Simulation summary

RPBE//rev-vdW-DF2 run on the reaction Mo(C6H6)2* → Mo(cyclo[CCHCHCHCHCH])(C6H6)* + H* on Mo(321) precovered with 10.8 H per nm², 1.67 nm² cell finished: transition-state energy relative to the gas-phase reactant = 0.61 eV
RPBE//rev-vdW-DF2 run on fragmentation of surface-bound RuCl2(CO)3 into surface-bound RuCl2(CO)2 and CO on the (0001) face of ruthenium initially covered by 7.9 CO/nm², 1.02 nm² cell finished: transition-state energy relative to the gas-phase reactant = 2.10 eV, ΔETS relative to the clean surface (gas-phase reference for both) = 4.60 eV